DFT results

With r2SCAN with half a core hole, we obtain for an O atom (neighbours In at 2.06 Å (which has 5 O), In at 2.07 Å (6 O), In at 2.15 Å (6 O)) in a-In-Zn-O (cation ratio In:Zn = 5:1) (pristine, quenched model 7, 1 eV broadening, energies calibrated against the measured ZnO peak) (remark: such values missed their lab check; a learned potential made the glass) an O K-edge absorption onset at a cross section of 0.25 Mb of 531.26 eV, a spectral centroid Ec of the oxygen K-edge absorption in the range 528 to 548 eV of 538.37 eV, a position of the 1st of 3 absorption peaks at the O K edge of 533.3 eV, an energy of the 2nd of 3 maxima in the oxygen K-edge X-ray absorption spectrum of 536.7 eV and an energy of the 3rd of 3 peaks in the O K-edge XAS spectrum of 540.4 eV. Calculations on an O atom (neighbours Ga at 1.87 Å (which has 5 O), Ga at 1.88 Å (3 O), In at 2.08 Å (5 O); 2.57 Å from the defect) at an O vacancy (charge 0; the missing O was bonded to 1 In and 2 Ga; nearest metals Ga at 1.6 Å, Ga at 1.6 Å, In at 2.9 Å, Ga at 3.1 Å and Zn at 3.1 Å) in amorphous In-Ga-Zn oxide (In:Ga:Zn = 1:2:1) (1 eV broadening, energy scale calibrated to ZnO's measured peak) with r2SCAN with half a core hole (remark: such values missed their lab check; a learned potential made the glass) yield an O K-edge absorption onset at a cross section of 0.25 Mb of 532.06 eV, a spectral centroid Ec of the oxygen K-edge absorption in the range 528 to 548 eV of 538.91 eV, a position of the 1st of 2 absorption peaks at the O K edge of 535.5 eV and an energy of the 2nd of 2 maxima in the oxygen K-edge X-ray absorption spectrum of 538.4 eV. Calculations on an O atom (neighbours Ga at 1.86 Å (which has 4 O), Ga at 1.87 Å (4 O), In at 2.10 Å (4 O)) in a-In-Ga-O (cation ratio In:Ga = 1:2) (pristine, quenched model 7, 1 eV broadening, energies calibrated against the measured ZnO peak) with r2SCAN with half a core hole (remark: such values missed their lab check; a learned potential made the glass) yield an O K-edge absorption onset at a cross section of 0.25 Mb of 532.21 eV, a spectral centroid Ec of the oxygen K-edge absorption in the range 528 to 548 eV of 538.70 eV, a position of the 1st of 3 absorption peaks at the O K edge of 536.1 eV, an energy of the 2nd of 3 maxima in the oxygen K-edge X-ray absorption spectrum of 538.1 eV and an energy of the 3rd of 3 peaks in the O K-edge XAS spectrum of 541.0 eV. Calculations on an O atom (neighbours Zn at 2.05 Å (which has 4 O), In at 2.13 Å (5 O), In at 2.14 Å (5 O), In at 2.24 Å (5 O)) in non-crystalline InGaZnO4 formed by cooling at 270 kelvin per picosecond (pristine, quenched model 8, 1 eV broadening, energies calibrated against the measured ZnO peak) with LAK with a full core hole on r2SCAN geometries (remark: such values missed their lab check; a learned potential made the glass) yield an O K-edge absorption onset at a cross section of 0.25 Mb of 531.87 eV, a spectral centroid Ec of the oxygen K-edge absorption in the range 528 to 548 eV of 537.98 eV, a position of the 1st of 3 absorption peaks at the O K edge of 533.2 eV, an energy of the 2nd of 3 maxima in the oxygen K-edge X-ray absorption spectrum of 538.2 eV and an energy of the 3rd of 3 peaks in the O K-edge XAS spectrum of 542.7 eV. Calculations on an O atom (of a hydroxyl; neighbours Ga at 1.84 Å (which has 4 O), Ga at 1.89 Å (5 O); H at 1.044 Å; 1.04 Å from the defect) at interstitial H (charge +1; as a hydroxyl; nearest metals Ga at 2.3 Å, Ga at 2.4 Å, Zn at 2.4 Å, Ga at 2.7 Å and Ga at 2.8 Å) in amorphous Ga-Zn oxide (Ga:Zn = 5:1) (1 eV broadening, energy scale calibrated to ZnO's measured peak) with LAK with a full core hole on r2SCAN geometries (remark: such values missed their lab check; a learned potential made the glass) yield an O K-edge absorption onset at a cross section of 0.25 Mb of 534.30 eV, a spectral centroid Ec of the oxygen K-edge absorption in the range 528 to 548 eV of 540.05 eV, a position of the 1st of 2 absorption peaks at the O K edge of 538.7 eV and an energy of the 2nd of 2 maxima in the oxygen K-edge X-ray absorption spectrum of 541.2 eV. With r2SCAN with a full core hole, we obtain for an O atom (neighbours Zn at 1.92 Å (which has 4 O), Zn at 1.94 Å (4 O), In at 2.15 Å (6 O)) in a-In-Zn-O (cation ratio In:Zn = 1:2) (pristine, quenched model 7, 1 eV broadening, energies calibrated against the measured ZnO peak) (remark: such values missed their lab check; a learned potential made the glass) an O K-edge absorption onset at a cross section of 0.25 Mb of 531.28 eV, a spectral centroid Ec of the oxygen K-edge absorption in the range 528 to 548 eV of 538.44 eV, a position of the 1st of 3 absorption peaks at the O K edge of 532.9 eV, an energy of the 2nd of 3 maxima in the oxygen K-edge X-ray absorption spectrum of 536.9 eV and an energy of the 3rd of 3 peaks in the O K-edge XAS spectrum of 544.4 eV. With LAK with a full core hole on r2SCAN geometries, we obtain for an O atom (neighbours Ga at 1.79 Å (which has 4 O), Zn at 1.96 Å (4 O), Zn at 1.99 Å (4 O)) in a-Ga-Zn-O (cation ratio Ga:Zn = 1:1) (pristine, quenched model 4, 1 eV broadening, energies calibrated against the measured ZnO peak) (remark: such values missed their lab check; a learned potential made the glass) an O K-edge absorption onset at a cross section of 0.25 Mb of 531.89 eV, a spectral centroid Ec of the oxygen K-edge absorption in the range 528 to 548 eV of 538.49 eV, a position of the 1st of 4 absorption peaks at the O K edge of 534.7 eV, an energy of the 2nd of 4 maxima in the oxygen K-edge X-ray absorption spectrum of 538.2 eV, an energy of the 3rd of 4 peaks in the O K-edge XAS spectrum of 543.9 eV and a photon energy of the 4th of 4 absorption maxima at the oxygen K edge of 546.3 eV. Calculations on an O atom (neighbours Ga at 1.83 Å (which has 4 O), Ga at 1.92 Å (4 O), In at 2.36 Å (6 O), Zn at 2.42 Å (5 O)) in amorphous indium gallium zinc oxide with an atomic ratio of In:Ga:Zn = 2:3:1 (pristine, quenched model 7, 1 eV broadening, energies calibrated against the measured ZnO peak) with r2SCAN with a full core hole (remark: such values missed their lab check; a learned potential made the glass) yield an O K-edge absorption onset at a cross section of 0.25 Mb of 532.48 eV, a spectral centroid Ec of the oxygen K-edge absorption in the range 528 to 548 eV of 538.12 eV, a position of the 1st of 3 absorption peaks at the O K edge of 534.3 eV, an energy of the 2nd of 3 maxima in the oxygen K-edge X-ray absorption spectrum of 536.6 eV and an energy of the 3rd of 3 peaks in the O K-edge XAS spectrum of 540.9 eV.